Calculated properties

At the r²SCAN+rVV10 level, glassy aluminum magnesium hafnium silicon oxide (Mg/(Al+Mg+Hf+Si) = 0.27, Hf/(Al+Mg+Hf+Si) = 0.18, Si/(Al+Mg+Hf+Si) = 0.14) (remark: a learned potential made the glass; this method failed its lab check; its conductivities tend to be low) shows a κAF at 100 K of 0.426 W/(m K), a κAF at 150 K of 0.646 W/(m K), a κAF at 200 K of 0.809 W/(m K), a κAF at 250 K of 0.927 W/(m K), a κAF at 400 K of 1.12 W/(m K) and a κAF at 500 K of 1.18 W/(m K).

At the r²SCAN+rVV10 level, glassy titanium lanthanum oxide (Ti₀.₈₈La₀.₁₂O₁.₉₄) (remark: a learned potential made the glass; this method failed its lab check; its conductivities tend to be low) shows a κAF at 100 K of 0.481 W/(m K), a κAF at 150 K of 0.705 W/(m K), a κAF at 200 K of 0.869 W/(m K), a κAF at 250 K of 0.986 W/(m K), a κAF at 400 K of 1.18 W/(m K) and a κAF at 500 K of 1.24 W/(m K).

According to r²SCAN+rVV10, glassy C-B (15 at.% B, balance C, 3.274 g/cc) (remark: a learned potential made the glass; the glass is under strong stress; this method failed its lab check; its conductivities tend to be low) has a κAF at 600 K of 3.77 W/(m K).

At the r²SCAN+rVV10 level, glassy Sb-Se-As-Si (30 at.% Se, 21 at.% As and 9 at.% Si, balance Sb) (remark: a learned potential made the glass; this method failed its lab check; its conductivities tend to be low) shows a κAF at 100 K of 0.134 W/(m K), a κAF at 150 K of 0.141 W/(m K), a κAF at 200 K of 0.143 W/(m K), a κAF at 250 K of 0.145 W/(m K), a κAF at 400 K of 0.146 W/(m K) and a κAF at 500 K of 0.146 W/(m K).

At the r²SCAN+rVV10 level, glassy S-Ge-Ag (17 at.% Ge and 10 at.% Ag, balance S) (remark: a learned potential made the glass; this method failed its lab check; its conductivities tend to be low) shows a κAF at 100 K of 0.167 W/(m K), a κAF at 150 K of 0.183 W/(m K), a κAF at 200 K of 0.191 W/(m K), a κAF at 250 K of 0.195 W/(m K), a κAF at 400 K of 0.200 W/(m K) and a κAF at 500 K of 0.201 W/(m K).

According to r²SCAN+rVV10, glassy Ge-Te-Sb (37 at.% Te and 23 at.% Sb, balance Ge) (remark: a learned potential made the glass; this method failed its lab check; its conductivities tend to be low) has a κAF at 100 K of 0.155 W/(m K), a κAF at 150 K of 0.162 W/(m K), a κAF at 200 K of 0.165 W/(m K), a κAF at 250 K of 0.166 W/(m K), a κAF at 400 K of 0.167 W/(m K) and a κAF at 500 K of 0.168 W/(m K).

According to r²SCAN+rVV10, amorphous Sb30Ge17Te34Se19 (remark: a learned potential made the glass; this method failed its lab check; its conductivities tend to be low) has a κAF at 600 K of 0.166 W/(m K).

At the r²SCAN+rVV10 level, amorphous Si73H27 at 1.958 g/cm³ (remark: a learned potential made the glass; this method failed its lab check; its conductivities tend to be low) shows a κAF at 600 K of 0.556 W/(m K).

At the r²SCAN+rVV10 level, glassy Si₀.₂₂₁B₀.₁₄₇C₀.₆₃₂:H (32 at.% H, 2.327 g/cc) (remark: a learned potential made the glass; this method failed its lab check; its conductivities tend to be low) shows a κAF at 600 K of 1.27 W/(m K).

At the r²SCAN+rVV10 level, amorphous Zr36La26Si26Al12 oxide (remark: a learned potential made the glass; this method failed its lab check; its conductivities tend to be low) shows a κAF at 100 K of 0.395 W/(m K), a κAF at 150 K of 0.544 W/(m K), a κAF at 200 K of 0.649 W/(m K), a κAF at 250 K of 0.724 W/(m K), a κAF at 400 K of 0.845 W/(m K) and a κAF at 500 K of 0.883 W/(m K).

At the r²SCAN+rVV10 level, glassy HfSiAlON (23.2 at.% Hf, 7.4 at.% Si, 4.6 at.% Al, 58.3 at.% O and 6.5 at.% N) (remark: a learned potential made the glass; this method failed its lab check; its conductivities tend to be low) shows a κAF at 600 K of 0.903 W/(m K).

At the r²SCAN+rVV10 level, glassy indium zinc tungsten oxide (Zn/(In+Zn+W) = 0.24, W/(In+Zn+W) = 0.15) (remark: a learned potential made the glass; this method failed its lab check; its conductivities tend to be low) shows a κAF at 600 K of 0.824 W/(m K).